## bare NiAl(110), Ga atom (in Cl2Ga; bonded to 2 Cl, and to 2 Ni of the surface) of reacted GaCl3 (split into Cl2Ga (on Al and Ni) and Cl (on Al and Ni)), coverage 1.08 per nm²
r2SCAN+rVV10 results
remark: other products may be lower
shortest Ga-Cl bond distance: 2.14 Å
distance from Ga to its farthest bonded Cl neighbor: 2.34 Å
d<sub>min</sub>(Ga_ads–Ni_surf): 2.25 Å
longest Ga–Ni bond length to the surface: 2.78 Å
height relative to the topmost heavy atom of the surface before adsorption: 1.9 Å

## amorphous InGaZnO<sub>4</sub> with a surface OH density of 6.9 nm⁻², Ga atom (in Cl2Ga; bonded to 2 Cl, and to 2 O of the surface) of reacted GaCl3 (split into Cl2Ga (on O) and Cl (on Zn)), coverage = 0.86/nm2
r2SCAN+rVV10 results
remark: one small patch, and a learned potential made the glass; the surface is metastable, as it has a lower form; other products may be lower
shortest Ga-Cl bond distance: 2.12 Å
distance from Ga to its farthest bonded Cl neighbor: 2.17 Å
d<sub>min</sub>(Ga_ads–O_surf): 1.87 Å
longest Ga–O bond length to the surface: 1.90 Å
height relative to the topmost heavy atom of the surface before adsorption: 0.5 Å